{"formula": "BeZn2Te3 (100)", "sg": "Imm2, #44", "case": "6.3 Å film", "xc": "r²SCAN", "surface energy [J/m2]": 0.36}
{"formula": "CoCu2Al8 (001)", "sg": "C2/m, #12", "case": "14.9 Å film", "xc": "vdW-DF-C09", "remark": "doubtful: it includes the strain energy of another functional's geometry", "surface energy [J/m2]": 1.43}
{"formula": "BaMg2Au (11-20)", "sg": "R3m, #160", "case": "9.6 Å film", "xc": "r²SCAN+SOC", "remark": "doubtful: it includes the strain energy of another functional's geometry", "surface energy [J/m2]": 0.63}
{"formula": "SrNi2Ge (11-20)", "sg": "R-3m, #166", "case": "6.1 Å film", "xc": "HISS", "remark": "doubtful: it includes the strain energy of another functional's geometry", "surface energy [J/m2]": 1.20}
{"formula": "MgY3Pd2CuAl2", "sg": "Amm2", "case": "(110) surface, 5.7 Å film", "xc": "GGA-PBEsol", "surface energy [J/m2]": 1.48}
{"formula": "Ta8Pt (001)", "sg": "Fmmm, #69", "case": "6.8 Å film", "xc": "PET-MAD-S 1.6 (machine-learned potential)", "surface energy [J/m2]": 2.90}
{"formula": "TiTa (100)", "sg": "Cmmm, #65", "case": "9.3 Å film", "xc": "GGA-PBEsol", "surface energy [J/m2]": 2.22}
{"formula": "Ba2AgCu (010)", "sg": "P2_1/m, #11", "case": "4.6 Å film", "xc": "r²SCAN", "surface energy [J/m2]": 0.46}
{"formula": "Ta2Mo2CN (11-20)", "sg": "P-3m1, #164", "case": "9.3 Å film", "xc": "optB88-vdW", "remark": "doubtful: it includes the strain energy of another functional's geometry", "surface energy [J/m2]": 2.92}
{"formula": "Cd3Hg2STe4 (010)", "sg": "P1, #1", "case": "9.0 Å film", "xc": "SevenNet-l3i5+D3(BJ) (machine-learned potential)", "surface energy [J/m2]": 0.31}
{"formula": "BaSrMgIn (110)", "sg": "F-43m, #216", "case": "8.8 Å film", "xc": "r²SCAN+D3(BJ)", "surface energy [J/m2]": 0.62}
{"formula": "V11Ir (001)", "sg": "Immm, #71", "case": "18.7 Å film", "xc": "SevenNet-0 (machine-learned potential)", "surface energy [J/m2]": 2.55}
{"formula": "In5P4As (100)", "sg": "I-4, #82", "case": "18.7 Å film", "xc": "r²SCAN", "surface energy [J/m2]": 0.95}
{"formula": "Mg5HfAu6 (100)", "sg": "C2/m, #12", "case": "7.0 Å film", "xc": "GGA-PBEsol", "surface energy [J/m2]": 0.96}
{"formula": "Y3Co (001)", "sg": "Pnma, #62", "case": "9.3 Å film", "xc": "r²SCAN+rVV10", "remark": "doubtful: it includes the strain energy of another functional's geometry", "surface energy [J/m2]": 1.32}
{"formula": "Zr2O (010)", "sg": "Pnnm, #58", "case": "8.5 Å film", "xc": "r²SCAN", "surface energy [J/m2]": 2.53}
{"formula": "Zr2Zn3", "sg": "Fdd2", "case": "(100) surface, 4.6 Å film", "xc": "HSE12s", "remark": "doubtful: it includes the strain energy of another functional's geometry", "surface energy [J/m2]": 1.54}
{"formula": "CuAuSn", "sg": "F-43m", "case": "(110) surface, 6.4 Å film", "xc": "HSE", "remark": "doubtful: it includes the strain energy of another functional's geometry", "surface energy [J/m2]": 0.76}
{"formula": "SrS2 (010)", "sg": "C2/c, #15", "case": "4.5 Å film", "xc": "r²SCAN+rVV10", "surface energy [J/m2]": 0.78}
{"formula": "NiCu5 (11-20)", "sg": "P-3m1, #164", "case": "7.5 Å film", "xc": "MACE-MPA-0 (machine-learned potential)", "surface energy [J/m2]": 1.68}
{"formula": "marcasite-type PtBi2 (010)", "case": "10.2 Å film", "xc": "GGA-PBEsol", "surface energy [J/m2]": 0.75}
{"formula": "TaRh3 (0001)", "sg": "P6_3/mmc, #194", "case": "4.4 Å film", "xc": "PET-MAD-S 1.6 (machine-learned potential)", "surface energy [J/m2]": 2.49}
{"formula": "TiMo6", "sg": "Fmmm", "case": "(100) surface, 4.7 Å film", "xc": "HSE", "remark": "doubtful: it includes the strain energy of another functional's geometry", "surface energy [J/m2]": 3.34}
{"formula": "Zr2Ta3Ge4 (010)", "sg": "P2_1/c, #14", "case": "13.9 Å film", "xc": "HSEsol", "remark": "doubtful: it includes the strain energy of another functional's geometry", "surface energy [J/m2]": 2.47}
{"formula": "PbHg4Se5", "sg": "Imm2", "case": "(100) surface, 4.4 Å film", "xc": "PET-MAD-S 1.6 (machine-learned potential)", "surface energy [J/m2]": 0.17}
{"formula": "Ti6CuGa2", "sg": "P-62m", "case": "(10-10) surface, 12.6 Å film", "xc": "PET-MAD-S 1.6 (machine-learned potential)", "surface energy [J/m2]": 2.21}
{"formula": "Pt3Cu2In (010)", "sg": "Cmmm, #65", "case": "18.1 Å film", "xc": "PET-OMat-S (machine-learned potential)", "surface energy [J/m2]": 1.27}
{"formula": "Cd4ZnS4Te (100)", "sg": "Imm2, #44", "case": "8.3 Å film", "xc": "PET-OMat-S (machine-learned potential)", "surface energy [J/m2]": 0.27}
{"formula": "LaYO3 (0001)", "sg": "R-3, #148", "case": "10.2 Å film", "xc": "HSE", "surface energy [J/m2]": 0.97}
{"formula": "KMnSb (100)", "sg": "P4/nmm, #129", "case": "4.5 Å film", "xc": "r²SCAN", "remark": "not the ground state; doubtful: it includes the strain energy of another functional's geometry", "surface energy [J/m2]": 0.43}
{"formula": "RuIr4 (100)", "sg": "I4/m, #87", "case": "6.0 Å film", "xc": "PET-OMAD-S (machine-learned potential)", "surface energy [J/m2]": 3.47}
{"formula": "V3SiC (001)", "sg": "Pnma, #62", "case": "16.7 Å film", "xc": "rev-vdW-DF2", "remark": "doubtful: it includes the strain energy of another functional's geometry", "surface energy [J/m2]": 3.00}